IrSBr$_{5}$ in P$\bar{1}$, no. 2 was studied in r²SCAN+rVV10, where its crystallographic density D$_{x}$ equals 5.07 g/cm3, its E$_{hull}$ (compound itself excluded from the hull) equals 5 meV atom⁻¹ and its crystal binding energy relative to isolated atoms equals 2.84 eV per atom.